Computed values

We ran SevenNet-0 (machine-learned potential) on Ta3TeS (#63) (remark: doubtful: it includes the strain energy of another functional's geometry) and found that its formation energy from the elements is -0.6 eV/atom.
We ran PBEsol on AgSi2As3 (#9) and found that its formation energy from the elements is 0.0 eV/atom.
We ran r²SCAN+D3(BJ)-ATM on Pt3Pd2Zn4 (#164) and found that its formation energy from the elements is -0.5 eV/atom.
We ran PBEsol on Ca2MgAsSb (#36) and found that its formation energy from the elements is -1.0 eV/atom.
When FeCu4SeS3 (Cm) is calculated with PBEsol, the formation energy from the elements is -0.3 eV/atom.
When Sc2ZrPd (#123) is calculated with SevenNet-0 (machine-learned potential) (remark: doubtful: it relaxed to a cell whose proportions differ from the given one's by over 8%), the formation energy from the elements is -0.5 eV/atom.
We ran PBEsol on Cu2RhSe4 (#10) and found that its formation energy from the elements is -0.3 eV/atom.
We ran MACE-MPA-0 (machine-learned potential) on SrScAs (I4/mmm) and found that its formation energy from the elements is -0.9 eV/atom.
When Co3Ni4 (I4/mmm) is calculated with vdW-DF (remark: doubtful: it includes the strain energy of another functional's geometry), the formation energy from the elements is 0.0 eV/atom.
When Sc4PtNi3 (#166) is calculated with MACE-MPA-0 (machine-learned potential), the formation energy from the elements is -0.7 eV/atom.
We ran r2SCAN on Mg2Ir2Al (#71) and found that its formation energy from the elements is -0.6 eV/atom.
When In8Al4P6Sb3As3 (#8) is calculated with PET-OMat-S (machine-learned potential), the formation energy from the elements is -0.2 eV/atom.